ordered SnTe₀.₅Se₀.₅ (space group R3m); r²SCAN with independent particles and G0W0's gap, at long wavelengths; long-wavelength birefringence in the independent-particle approximation 0.002; index of refraction n(λ → ∞) at the independent-particle level 6.56
Cl1 F1 Nb1 O1 (space group C2); r²SCAN+rVV10 with independent particles and HSE06's gap, at long wavelengths; long-wavelength birefringence in the independent-particle approximation 0.423; index of refraction n(λ → ∞) at the independent-particle level 2.14